DFT results

* MgHgSn2As4 [I-4]: r²SCAN+rVV10 largest eigenvalue of κ_lat (r2SCAN, phonon BTE, T = 300 K) 2.57 W/mK
* Co7Ni8Ga [P4/mmm]: DFT (PBEsol) mean spin polarisation of the phonon-limited current 81 %, maximum current spin polarization in any direction (electron–phonon scattering only) 87 %, magnitude of the mean phonon-limited current spin polarization 81 %, phonon-limited electrical resistivity at 300 K in the lowest-resistivity direction 4.88 μΩ cm
* RbSn3Sb3 [Pnma], temperature: 300: DFT (r2SCAN) largest eigenvalue of κ_lat (r2SCAN, phonon BTE, T = 300 K) 1.71 W/mK, κL (avg., isotopically pure, 300 K, r2SCAN-BTE) 0.80 W/mK, τ_4ph⁻¹/τ_tot⁻¹ for heat-carrying modes (r2SCAN-BTE, T = 300 K) 16.9 %, phonon MFP at 50% of cumulative κL at 300 K from the Boltzmann transport equation with r2SCAN 11.8 nm, r2SCAN-BTE κl ∥ a at 300 K 0.44 W/mK, r2SCAN lattice thermal conductivity κL in the b direction at 300 K from the phonon Boltzmann equation 1.71 W/mK
* ordered K1.5Na0.5BeF4 (01-11) surface [P-3m1, trigonal]: DFT (r2SCAN) surface formation energy 0.4 J/m^2
* ordered CaHf0.5Zr0.5S3 [P21/c, monoclinic]: DFT (r2SCAN) formation enthalpy -2.0 eV atom⁻¹
* BiCsO3 (21-30) surface [P63/mmc, hexagonal]: r²SCAN+rVV10 surface formation energy 0.3 J/m^2
* ordered Sn0.5Ge0.5Se [P213, cubic]: r²SCANh formation enthalpy -0.3 eV atom⁻¹
* BeRuTcY2B3 (011) surface [Pc, monoclinic]: DFT (r2SCAN) surface formation energy 2.0 J/m^2
* ordered PbZr0.5Ti0.5O3 [Amm2, orthorhombic]: DFT (r2SCAN) calculated Eg 3.2 eV
* Th3CrLu2O12 [Cm, monoclinic]: DFT (r2SCAN) largest eigenvalue of κ_lat (r2SCAN, phonon BTE, T = 300 K) 2.62 W/mK
* ScCdCuTl2Te4 [Cm, monoclinic]: derived from AMSET without the carriers' screening of phonons (r²SCAN's bands fitted to HSE06's, with spin-orbit coupling), and from the phonons' Boltzmann equation (r²SCAN) p-type zT_max at 600 K with κ_lat extrapolated from 300 K 1.07
* ordered RbGa0.5Al0.5Sn2 [Cc, monoclinic]: hybrid DFT (HSE06) calculated Eg 0.6 eV
* ordered AgIn0.5Ga0.5TeSe [P1, triclinic]: derived from AMSET without the carriers' screening of phonons (r²SCAN's bands fitted to HSE06's, with spin-orbit coupling), and from the phonons' Boltzmann equation (r²SCAN) p-type zT_max at 900 K with κ_lat extrapolated from 300 K 1.66
* NiSmC2 [Amm2, orthorhombic]: DFT (r2SCAN) r2SCAN electron-phonon resistivity at 300 K in the lowest-resistivity direction 37.77 μΩ cm, ratio of the largest to the smallest principal resistivity calculated with r2SCAN 3.15, phonon contribution to the resistivity at 77 K (Ziman formula, r2SCAN meta-GGA) 7.50 μΩ cm, phonon-limited temperature coefficient of resistivity α (300 K) 0.420 % per K, Drude relaxation time at 300 K (r2SCAN) 7.5 fs, ħω_p (r²SCAN) 3.17 eV
* Mo7Sm7O30 [R-3, rhombohedral]: r²SCAN+U (remark: 4f moments left out; the magnetic order is undecided) magnetization M 0.1 Bohr magnetons per atom
* IrSr2O3 [Immm, orthorhombic]: DFT (r2SCAN) formation enthalpy -2.2 eV atom⁻¹
* AlIn2Cu3O6 [P63/mcm, hexagonal]: r²SCAN+U crystal density 6.07 g/cc, energy above the convex hull of competing phases 37 meV atom⁻¹
* TaUC2 [R-3m, rhombohedral]: DFT (r2SCAN) modulus of rigidity 153 GPa, Young's modulus 375 GPa
* Sm2ZnS2O14Te2 [P-1, triclinic]: hybrid DFT (HSE06) (remark: 4f levels left out) calculated Eg 5.8 eV
* LiCu12Al16 [I-43m]: DFT (PBEsol) crystal density 5.04 g/cc, energy above the convex hull of competing phases 80 meV atom⁻¹, electronic DOS g(EF) 0.30 per eV per atom
* PdHgCs2F6 [Fm-3m, cubic]: DFT (r2SCAN) crystal density 6.34 g/cc, energy above the convex hull of competing phases 10 meV atom⁻¹, E_coh 3.28 eV atom⁻¹
* Al2LiO4H [R-3m, rhombohedral]: a symmetry test for piezoelectricity maximum energy harvesting figure of merit e31,f²/ε 0.0 GPa, hydrostatic piezoelectric coefficient dh 0.0 pC/N, maximum shear piezoelectric coefficient 0.0 pC/N, maximum thickness-shear electromechanical coupling coefficient k² 0.0 %
* Sn4GePI (101) surface [I-4, tetragonal]: DFT (r2SCAN) surface formation energy 0.4 J/m^2
* Nb2N [Pbcn]: DFT (r2SCAN) crystal density 8.21 g/cc, energy above the convex hull of competing phases 7 meV atom⁻¹, E_coh 6.93 eV atom⁻¹, electronic DOS g(EF) 0.45 per eV per atom; vs measured: Nb2N (β, hexagonal close-packed, P63/mmc): density = 8.32 g/cm³